PET-MAD-S 1.6 (machine-learned potential) run on Ca3STe2 (I4/mmm) finished: shear modulus (Hill average) = 29.70 GPa, Young's modulus (Hill average) = 72.31 GPa, elastic constant C11 = 79.77 GPa, elastic constant C12 = 30.11 GPa, elastic constant C13 = 16.76 GPa, elastic constant C33 = 97.17 GPa